{"formula": "substitutional Sn at the Al site 2.1 Å below the Al/Co-terminated CoAl(110) surface", "xc": "r²SCAN+rVV10 on rescaled rev-vdW-DF2 geometries", "remark": "the same calculation in rev-vdW-DF2 missed its lab check on pure metals; the slab may have a lower magnetic state", "substitutional energy of Sn at the Al site (reference states: crystalline α-Sn and Al) [eV]": 1.90, "solute segregation energy (zero at the corresponding site 4.1 Å deep, negative where this site is more stable) [eV]": -0.22}
{"formula": "Al substituting for one Ru atom at a depth of 2.3 Å in Ru(101̄1)", "xc": "RPBE on rescaled rev-vdW-DF2 geometries", "remark": "the same calculation in rev-vdW-DF2 missed its lab check on pure metals", "substitution energy E_sub (Al on the Ru site, elemental solid reference states) [eV]": -0.64, "solute segregation energy (zero at the corresponding site 4.4 Å deep, negative where this site is more stable) [eV]": 0.05}